{"compound": "stack of two Ti2PS2 monolayers", "method": "r2SCAN+rVV10", "interlayer normal stiffness [GPa/nm]": 72.3, "interlayer shear stiffness [GPa/nm]": 20.7, "van der Waals gap (nucleus to nucleus) [angstrom]": 2.92}
{"compound": "WSi2N4 on In2Se3-up", "method": "HSE06 with r2SCAN's spin-orbit shift", "calculated Eg(bottom layer) [eV]": 1.50, "calculated Eg(top layer) [eV]": 2.73}
{"compound": "P43212 ZnP2(001)/Fd-3m Si(110) interface, coincidence cell 2", "method": "r2SCAN+rVV10", "W_sep [J/m^2]": 1.32, "minimum atom–atom distance between film and substrate [angstrom]": 2.29, "interface dipole barrier [eV]": -0.834}
{"compound": "R-3m NaInSe2(11-20) grown on P-3m1 ZrS2(0001)", "method": "r2SCAN+rVV10 with HSE06 band edges", "ΔEv (film relative to the substrate) [eV]": 0.855, "ΔEc (film relative to the substrate) [eV]": 0.966}